DFT results

Formula	Case	Functional	Remark	Result
bare ruthenium(0001)	reaction C6H18NSi2* → CH2* + C5H16NSi2* at a full inhibitor layer of hexamethyldisilazane (bound by SiMe3(NHSiMe3) → Si2C6H18N* + ½ H2; 1.9 per nm²), 1.57 nm² surface unit cell	transition-state theory on optB88-vdW//r2SCAN+rVV10	r2SCAN+rVV10 missed its lab check on layers' densities and losses; with estimated vibrations	Arrhenius activation energy in the forward direction at 250 °C 0.19 eV; log10 of the forward rate coefficient in s⁻¹ at 250 °C 11.1; lg(rf / s⁻¹) per site, reverse reaction excluded, T = 250 °C 11.1
bare Cu(111)	reaction C4H9S* → C4H8S + H* at a full inhibitor layer of diethyl sulfide (bound by Et2S → C4H9S* + ½ H2; 2.7 per nm²), 1.48 nm² cell	transition-state theory on optB88-vdW//r2SCAN+rVV10	r2SCAN+rVV10 missed its lab check on layers' densities and losses	Arrhenius activation energy in the forward direction at 250 °C 1.15 eV; log10 of the forward rate coefficient in s⁻¹ at 250 °C 2.2; lg(k_rev/s⁻¹), T = 250 °C 5.3; Arrhenius activation energy for desorption of the gaseous product at 250 °C 0.79 eV; log10[k_des(product) (s⁻¹)] at 250 °C 9.3
bare tungsten(110)	reaction C11H26NSi* → C8H17* + C3H9NSi* at a full inhibitor layer of (dimethylamino)dimethyl(octyl)silane (bound by SiMe2(nOct)(NMe2) → SiC11H26N* + CH3*; 1.3 per nm²), 1.48 nm² surface unit cell	transition-state theory on r2SCAN+rVV10	this method missed its lab check on layers' densities and losses; an unconfirmed saddle; the saddle may be that of another motion; with estimated vibrations	Arrhenius activation energy in the forward direction at 250 °C 0.66 eV; log₁₀(Af/s⁻¹) at 250 °C 13.5; log10 of the forward rate coefficient in s⁻¹ at 250 °C 7.1; lg(rf / s⁻¹) per site, reverse reaction excluded, T = 250 °C 7.1